At the DFT-PBEsol level, In3NAsSb (P3m1) shows a formation energy from the elements of 0.17 eV/atom.
According to DFT (LDA), TaV3N (Pm-3m) has a DOS within ~0.2 eV of EF of 1.048 states/eV per atom.